- hydroxylated α-cristobalite SiO2(101) (single silanols, 4.9 OH/nm²), reaction O-SiHCl2* + H → O-SiCl2* + H2 (hydrogen abstraction by a radical; following O-H* + SiHCl3 → O-SiHCl2* + HCl; the grafted Si is bonded to one O of the surface), simulation cell of area 1.63 nm²: r2SCAN+rVV10 top of the slab's occupied states referenced to vacuum before the step -8.08 eV, vacuum-aligned lowest empty level of the slab before the surface reaction -1.37 eV, change in the supercell dipole moment along the outward surface normal from the pre-reaction surface to the TS -0.06 e Å